Calculated properties

compound & symmetry & case & functional & remark & result \\
\hline
monoclinic Ba2PtZn2 & C2/m, no. 12 & Ni on the Pt site, on 1 of 6 sublattice sites & r2SCAN meta-GGA & - & lattice parameter a 12.13 Å; b-axis length 4.356 Å; cell length c 12.26 Å; average distance from the dopant site to its 3 nearest neighbors 2.455 Å; relative variation of the volume per atom -0.405 % \\
monoclinic Pt5PdCo5Ni & Cm, no. 8 & - & PET-OMat-S (machine-learned potential) & - & bulk modulus B 160 GPa \\
cubic PdAgZnIn & F-43m, no. 216 & Al on the Zn site, on 1 of 8 sublattice sites & DFT (PBEsol) & doubtful & substitution energy E_sub -0.27 eV \\
monoclinic Hg3Zn2Te5(100) surface & C2, no. 5 & film 5.0 angstroms in thickness & HSE06 hybrid DFT & - & surface formation energy 0.28 J m-2 \\
Y2ZrO5 & C2/c & neutral O vacancy (site 3 of 3), 32-atom cell, from the pure elements & r2SCAN meta-GGA & - & formation enthalpy 7.12 eV \\
Ca2SnO4 & Pbam & In substituting for Ca, 1 in 8 & PET-OMat-S (machine-learned potential) & - & substitution energy E_sub 4.42 eV \\
triclinic Cr2Hf2C3 & P-1, no. 2 & Mn on the Cr site, on 1 of 10 sublattice sites & HSE06 hybrid DFT & doubtful & substitution energy E_sub -3.00 eV \\
1T-titanium ditelluride & - & Bi on the Te site, on 1 of 18 sublattice sites & HSE06+D3(BJ) & - & density of states N(E) averaged over approximately EF ± 0.4 eV 0.285 states/eV per atom \\
tetragonal HfZrTi2N4(110) surface & P4mm, no. 99 & film 8.8 angstroms in thickness & DFT (PBEsol) & - & density of states N(E) averaged over approximately EF ± 0.2 eV 0.481 states/eV per atom \\
tetragonal Au3Ag2 & I4/mmm, no. 139 & - & PET-OMat-S (machine-learned potential) & - & bulk modulus B 114 GPa \\
Mn2Fe & C2/m & (100) surface, 13.0 Å film & DFT (PBEsol) & doubtful & density of states N(E) averaged over approximately EF ± 0.2 eV 1.202 states/eV per atom; spin polarization ratio near the Fermi energy -1.69 %; largest single-site spin moment (m_max) 2.409 μ_B \\
monoclinic Pd8Au & C2/m, no. 12 & - & r2SCAN meta-GGA & - & density of states N(E) averaged over approximately EF ± 0.4 eV 1.645 states/eV per atom \\